Computed values

compound & space group & method & calculated band gap [eV] \\
\hline
LiMgBN2 & No. 119 & LDA & 2.54 \\